Computed values

formula; space group; case; theory; average volume per atom [Å³ per atom]
Hf₆N₂O; P3̄1m; under 2.5 GPa pressure; GGA-PBEsol; 15
Bi₂PtNi; P3̄m1; -; r²SCAN-L; 22